First-principles data

At the PBEsol level, MgNbCuNi in F-43m (on the lattice of MgNbIrNi) shows a theoretical VBM–CBM gap of 0.00 eV. According to HSE06, SrZnF4 in I41/a has a theoretical VBM–CBM gap of 7.50 eV.